- Al₂Ir (P4/mmm), substitutional nickel on the iridium site, 1 out of 8: SevenNet-l3i5 (machine-learned potential) energy of substitution 0.64 eV
- TiPtSe₂Te₂ (Pm), substitutional sulfur on the selenium site (next to 1 Pt and 2 Ti), 1 out of 8: MACE-MPA-0 (machine-learned potential) (remark: doubtful: it includes the strain energy of another functional's geometry) energy of substitution -0.15 eV
- ullmannite (nickel antimony sulfide), substitutional chlorine on the sulfur site, 1 out of 8: PBEsol energy of substitution 0.54 eV
- Sn4S5Se3 (P1), I substituting for Se (site 1 of 3), 1 in 6: r2SCAN+rVV10 (remark: doubtful: it includes the strain energy of another functional's geometry) energy of substitution 0.19 eV
- rhombohedral barium titanate (R3m), substitutional iron on the titanium site, 1 out of 7: AM05 (remark: doubtful: it includes the strain energy of another functional's geometry) energy of substitution 6.74 eV
- HfGeO4 (Cmmm), Si substituting for Ge, 1 in 4: PBE energy of substitution -2.36 eV
- CuOsO3 (R-3c), Au substituting for Cu, 1 in 8: LDA (remark: doubtful: it includes the strain energy of another functional's geometry) energy of substitution 2.64 eV
- C15 TiCo2 (Fd-3m), Pd substituting for Co, 1 in 16: PBE (remark: doubtful: it includes the strain energy of another functional's geometry) energy of substitution 0.39 eV
- ordered Ge₀.₅Si₀.₅O₂ (C222₁), substitutional nitrogen on the oxygen site (site 1 of 2), 1 out of 16: PBEsol energy of substitution 5.01 eV
- AlInGa4P4As2 (Cm), Si substituting for P (next to 1 Al and 3 Ga), 1 in 12: PBE (remark: doubtful: it includes the strain energy of another functional's geometry) energy of substitution 1.79 eV
- α-silicon nitride, substitutional aluminum on the silicon site (site 1 of 2), 1 out of 12: PBEsol energy of substitution 1.82 eV
- HfZrN (Pmn2₁), substitutional tantalum on the zirconium site, 1 out of 8: r2SCAN+SOC (remark: doubtful: it includes the strain energy of another functional's geometry) energy of substitution 0.64 eV